Within r2SCAN meta-GGA, rhombohedral BaGe(BO3)2 (space group R-3) is found to have a high-frequency dielectric constant of 3.10, an ionic dielectric constant of 6.64, a refractive index (RI) of 1.76, a Δn of 0.091, a sub-gap reflectivity R of 0.076 and an optical polarizability of 11.5 Å³ per formula unit.
monoclinic Ag2Ga2SeS3 (space group C2) was studied in r2SCAN meta-GGA, where its high-frequency dielectric constant equals 6.59, its ionic dielectric constant equals 2.87, its refractive index (RI) equals 2.57, its Δn equals 0.077, its sub-gap reflectivity R equals 0.193 and its optical polarizability equals 27.7 Å³ per formula unit.
Within r2SCAN and r2SCAN+rVV10, triclinic ZnInGaTe2Se2 (space group P1) is found to have a high-frequency dielectric constant of 7.80, an ionic dielectric constant of 3.10, a refractive index (RI) of 2.79, a Δn of 0.099, a sub-gap reflectivity R of 0.224 and an optical polarizability of 33.3 Å³ per formula unit.
Within HSE06 hybrid DFT, orthorhombic RbFeCl3·2H2O (space group Pcca) is found to have a high-frequency dielectric constant of 2.66, a refractive index (RI) of 1.63, a Δn of 0.095, a sub-gap reflectivity R of 0.058 and an optical polarizability of 14.8 Å³ per formula unit.
Be2PN3 (space group Cmc21) was studied in HSE06 hybrid DFT, where its high-frequency dielectric constant equals 4.29, its refractive index (RI) equals 2.07, its Δn equals 0.046, its sub-gap reflectivity R equals 0.122 and its optical polarizability equals 5.85 Å³ per formula unit.
Within HSE06 hybrid DFT, rhombohedral Lu6IrO12 (space group R-3) is found to have a high-frequency dielectric constant of 4.86, a refractive index (RI) of 2.21, a Δn of 0.062, a sub-gap reflectivity R of 0.141 and an optical polarizability of 32.5 Å³ per formula unit.
tetragonal Ca4AsNSe (space group I4mm) was studied in HSE06 hybrid DFT, where its high-frequency dielectric constant equals 6.19, its refractive index (RI) equals 2.49, its Δn equals 0.086, its sub-gap reflectivity R equals 0.182 and its optical polarizability equals 24.6 Å³ per formula unit.
Within r2SCAN+U and HSE06, trigonal BaMn(SO4)2 (space group P321) is found to have a high-frequency dielectric constant of 2.56, an ionic dielectric constant of 5.00, a refractive index (RI) of 1.60, a Δn of 0.007, a sub-gap reflectivity R of 0.053 and an optical polarizability of 14.1 Å³ per formula unit.
Within HSE06 hybrid DFT, tetragonal Mg2HgZnSe4 (space group I-42m) is found to have a high-frequency dielectric constant of 5.66, a refractive index (RI) of 2.38, a Δn of 0.072, a sub-gap reflectivity R of 0.166 and an optical polarizability of 29.9 Å³ per formula unit.
orthorhombic nickel molybdate (NiMoO4) (space group Cmcm) was studied in HSE06 hybrid DFT, where its high-frequency dielectric constant equals 3.88, its refractive index (RI) equals 1.97, its Δn equals 0.099, its sub-gap reflectivity R equals 0.107 and its optical polarizability equals 8.89 Å³ per formula unit.
Ba2HfSe4 (space group I4/mmm) was studied in HSE06 hybrid DFT, where its high-frequency dielectric constant equals 6.81, its refractive index (RI) equals 2.61, its Δn equals 0.148, its sub-gap reflectivity R equals 0.199 and its optical polarizability equals 33.9 Å³ per formula unit.
Within HSE06 hybrid DFT, hexagonal WMoS4 (space group P-6m2) is found to have a high-frequency dielectric constant of 10.8, a refractive index (RI) of 3.28, a Δn of 1.379, a sub-gap reflectivity R of 0.284 and an optical polarizability of 19.8 Å³ per formula unit.
Within HSE06 hybrid DFT, rhombohedral K3Cu3As2 (space group R-3m) is found to have a high-frequency dielectric constant of 6.21, a refractive index (RI) of 2.49, a Δn of 0.258, a sub-gap reflectivity R of 0.183 and an optical polarizability of 29.6 Å³ per formula unit.
triclinic CaSc2MoO6 (space group P1) was studied in HSE06 hybrid DFT, where its high-frequency dielectric constant equals 4.26, its refractive index (RI) equals 2.06, its Δn equals 0.095, its sub-gap reflectivity R equals 0.120 and its optical polarizability equals 15.3 Å³ per formula unit.
monoclinic BaAs2 (space group Pc) was studied in r2SCAN and r2SCAN+rVV10, where its high-frequency dielectric constant equals 12.0, its ionic dielectric constant equals 7.63, its refractive index (RI) equals 3.47, its Δn equals 0.725, its sub-gap reflectivity R equals 0.305 and its optical polarizability equals 16.6 Å³ per formula unit.
Within r2SCAN+U and HSE06, cubic K2NaCrF6 (space group Fm-3m) (remark: has imaginary modes) is found to have a high-frequency dielectric constant of 2.05, an ionic dielectric constant of 4.75, a refractive index (RI) of 1.43, a Δn of 0.000, a sub-gap reflectivity R of 0.032 and an optical polarizability of 8.66 Å³ per formula unit.
Na2UF6 (space group P-3) was studied in HSE06 hybrid DFT, where its high-frequency dielectric constant equals 2.29, its refractive index (RI) equals 1.51, its Δn equals 0.000, its sub-gap reflectivity R equals 0.042 and its optical polarizability equals 8.25 Å³ per formula unit.
monoclinic YAl7N8 (space group Cm) was studied in HSE06 hybrid DFT, where its high-frequency dielectric constant equals 4.49, its refractive index (RI) equals 2.12, its Δn equals 0.026, its sub-gap reflectivity R equals 0.129 and its optical polarizability equals 23.2 Å³ per formula unit.
ZnAl2Se3S (space group P1) was studied in HSE06 hybrid DFT, where its high-frequency dielectric constant equals 5.30, its refractive index (RI) equals 2.30, its Δn equals 0.014, its sub-gap reflectivity R equals 0.156 and its optical polarizability equals 23.0 Å³ per formula unit.
Within r2SCAN+U and HSE06, NiGa2GeO6 (space group C2/c) is found to have a high-frequency dielectric constant of 3.74, an ionic dielectric constant of 6.21, a refractive index (RI) of 1.93, a Δn of 0.044, a sub-gap reflectivity R of 0.101 and an optical polarizability of 11.8 Å³ per formula unit.
Within r2SCAN+U and HSE06, La2CoRuO6 (space group P21/c) is found to have a high-frequency dielectric constant of 5.46, an ionic dielectric constant of 15.8, a refractive index (RI) of 2.34, a Δn of 0.046, a sub-gap reflectivity R of 0.161 and an optical polarizability of 17.9 Å³ per formula unit.
orthorhombic sodium triniobate (NaNb3O8) (space group Pmmn) was studied in HSE06 hybrid DFT, where its high-frequency dielectric constant equals 3.72, its refractive index (RI) equals 1.93, its Δn equals 0.225, its sub-gap reflectivity R equals 0.101 and its optical polarizability equals 19.4 Å³ per formula unit.
Within r2SCAN meta-GGA, delta-lithium aluminate is found to have a high-frequency dielectric constant of 3.00, an ionic dielectric constant of 11.3, a refractive index (RI) of 1.73, a Δn of 0.011, a sub-gap reflectivity R of 0.072 and an optical polarizability of 2.96 Å³ per formula unit. In the lab, LiAlO2 (phase not stated) shows a refractive index of 1.624 (at 589 nm, in the basal plane).
Within HSE06 hybrid DFT, trigonal La6MnSn2S14 (space group P3) is found to have a high-frequency dielectric constant of 6.27, a refractive index (RI) of 2.50, a Δn of 0.010, a sub-gap reflectivity R of 0.184 and an optical polarizability of 85.6 Å³ per formula unit.
triclinic ZnCrP2O7 (space group P-1) was studied in r2SCAN+U and HSE06, where its high-frequency dielectric constant equals 2.97, its ionic dielectric constant equals 6.07, its refractive index (RI) equals 1.72, its Δn equals 0.030, its sub-gap reflectivity R equals 0.070 and its optical polarizability equals 11.6 Å³ per formula unit.
SrIn2As2O7 (space group R32) was studied in r2SCAN meta-GGA (remark: has imaginary modes), where its high-frequency dielectric constant equals 3.12, its refractive index (RI) equals 1.77, its Δn equals 0.099, its sub-gap reflectivity R equals 0.077, its optical polarizability equals 22.3 Å³ per formula unit and its highest polar LO phonon frequency equals 891 cm-1.
Within HSE06 hybrid DFT, triclinic Mg2VWO6 (space group P1) is found to have a high-frequency dielectric constant of 5.18, a refractive index (RI) of 2.28, a Δn of 0.271, a sub-gap reflectivity R of 0.152 and an optical polarizability of 14.6 Å³ per formula unit.
Within r2SCAN meta-GGA, monoclinic Ba2LaSbO6 (space group C2/m) is found to have a high-frequency dielectric constant of 4.01, an ionic dielectric constant of 17.9, a refractive index (RI) of 2.00, a Δn of 0.020, a sub-gap reflectivity R of 0.112 and an optical polarizability of 19.3 Å³ per formula unit.
RbMnAs (space group P4/nmm) was studied in HSE06 hybrid DFT, where its high-frequency dielectric constant equals 6.66, its refractive index (RI) equals 2.58, its Δn equals 0.425, its sub-gap reflectivity R equals 0.195 and its optical polarizability equals 12.2 Å³ per formula unit.
tetragonal K3PtH5 (space group P4/mbm) was studied in HSE06 hybrid DFT, where its high-frequency dielectric constant equals 2.96, its refractive index (RI) equals 1.72, its Δn equals 0.041, its sub-gap reflectivity R equals 0.070 and its optical polarizability equals 14.6 Å³ per formula unit.
Within r2SCAN meta-GGA, monoclinic CaGe(PO4)2 (space group C2/c) is found to have a high-frequency dielectric constant of 2.86, an ionic dielectric constant of 5.57, a refractive index (RI) of 1.69, a Δn of 0.021, a sub-gap reflectivity R of 0.066 and an optical polarizability of 12.7 Å³ per formula unit.
orthorhombic NaIO2F2 (space group Cmcm) was studied in HSE06 hybrid DFT, where its high-frequency dielectric constant equals 2.52, its refractive index (RI) equals 1.59, its Δn equals 0.253, its sub-gap reflectivity R equals 0.051 and its optical polarizability equals 7.48 Å³ per formula unit.